a-SiO₂ with a surface OH coverage of 4.1 per nm², tetrakis(dimethylamido)zirconium adsorbed on a full inhibitor layer of (dimethylamino)trimethylsilane (bound by SiMe3(NMe2) + H* → SiC3H9* + C2H7N; 2.8 per nm²), supercell area 1.45 nm², p_gas = 10 Pa
functional: transition-state theory on rev-vdW-DF2//r2SCAN+rVV10
remark: not checked against measurements; one patch of a glass that a learned potential made; the slab has a lower form; with estimated vibrations
log₁₀ of the equilibrium fractional surface coverage of the undissociated molecule at 250 °C, reactions excluded: -10.1